Compound & Case & Method & Remark & VRH bulk modulus [GPa] & Arithmetic mean of the Voigt and Reuss shear moduli [GPa] \\
\hline
polar Pca2₁ phase of Hf0.25Zr0.75O2 with 6.25 cat.% Ca and compensating vacancies on 3.12% of O sites & stress-free, one quasi-random Zr23Hf7Ca2O62 cell & DFT-LDA & not checked against measurements & 217 & 97 \\
monoclinic P21/c Hf0.75Zr0.25O2 with 12.5% cation-site Sc doping and 3.12% of O sites vacant for charge compensation & stress-free, one quasi-random Hf21Zr7Sc4O62 cell & r2SCAN+rVV10 & not checked against measurements & 192 & 94 \\
polar Pca2₁ phase of HfO2 with 6.25 cat.% Tm and compensating vacancies on 1.56% of O sites & stress-free, one quasi-random Hf30Tm2O63 cell & DFT (PBEsol) & not checked against measurements & 214 & 104 \\
polar orthorhombic (Pca21) HfO2 with Al on 3.12% of the cation sites and P on 3.12% of the cation sites & stress-free, one quasi-random Hf30AlPO64 cell & DFT (PBEsol) & not checked against measurements; a more distorted form of the stress-free polar phase is lower & 194 & 96 \\
Pca2_1 HfO2:(La,Si) with 12.5% La and 6.25% Si on the cation sublattice and 3.12% charge-compensating V_O on the O sublattice & stress-free, one quasi-random Hf26La4Si2O62 cell & DFT (PBEsol) & not checked against measurements & 182 & 65 \\
Hf0.5Zr0.5O2 (polar orthorhombic, No. 29) doped with Ba and Ta on 3.12% and 6.25% of the cation sites respectively & stress-free, one quasi-random Zr15Hf14Ta2BaO64 cell & r2SCAN meta-GGA & not checked against measurements & 197 & 103 \\
Pca2_1 Hf0.5Zr0.5O2:(La,Ti) with 12.5% La and 6.25% Ti on the cation sublattice and 3.12% charge-compensating V_O on the O sublattice & stress-free, one quasi-random Hf13Zr13La4Ti2O62 cell & DFT-LDA & not checked against measurements; the polar phase is strongly distorted & 179 & 79 \\
monoclinic P21/c Hf0.5Zr0.5O2 co-doped with Zn (6.25%) and W (6.25%) on the cation sublattice & stress-free, one quasi-random Hf14Zr14Zn2W2O64 cell & r2SCAN+rVV10 & not checked against measurements & 169 & 89 \\
polar orthorhombic (Pca21) HfO2 with Ca on 3.12% of the cation sites, compensating vacancies on 1.56% of the O sites and uncompensated vacancies on 1.56% of the O sites & stress-free, one quasi-random Hf31CaO62 cell & r2SCAN meta-GGA & not checked against measurements & 213 & 108 \\
monoclinic P21/c HfO2 co-doped with Mg (6.25%) and Mo (6.25%) on the cation sublattice & stress-free, one quasi-random Hf28Mg2Mo2O64 cell & r2SCAN+rVV10 & not checked against measurements & 177 & 95 \\
polar Pca2₁ phase of Hf0.75Zr0.25O2 with 12.5 cat.% Gd and compensating vacancies on 3.12% of O sites & stress-free, one quasi-random Hf21Zr7Gd4O62 cell & DFT (PBEsol) & not checked against measurements & 201 & 86 \\
ZrO2 in the monoclinic P21/c phase, anion-codoped with N (1.56% of anion sites) and Cl (1.56% of anion sites) & stress-free, Zr32O62NCl cell & r2SCAN+rVV10 & not checked against measurements & 170 & 95 \\
polar orthorhombic (Pca21) HfO2 with Si on 6.25% of the cation sites and Sn on 6.25% of the cation sites & stress-free, one quasi-random Hf28Si2Sn2O64 cell & DFT-LDA & not checked against measurements; the polar phase is strongly distorted; uncertain, as one strain is very soft & 180 & 75 \\
Hf0.5Zr0.5O2 (polar orthorhombic, No. 29) doped with Ba and Nb on 6.25% and 12.5% of the cation sites respectively & stress-free, one quasi-random Hf13Zr13Nb4Ba2O64 cell & r2SCAN+rVV10 & not checked against measurements & 183 & 96 \\
polar Pca2₁ phase of Hf0.5Zr0.5O2 with 12.5 cat.% Ho and compensating vacancies on 3.12% of O sites & stress-free, one quasi-random Hf14Zr14Ho4O62 cell & DFT (PBEsol) & not checked against measurements & 202 & 85 \\
HfO2 (polar orthorhombic, No. 29) doped with Ca and Ta on 6.25% and 12.5% of the cation sites respectively & stress-free, one quasi-random Hf26Ta4Ca2O64 cell & DFT (PBEsol) & not checked against measurements & 208 & 102 \\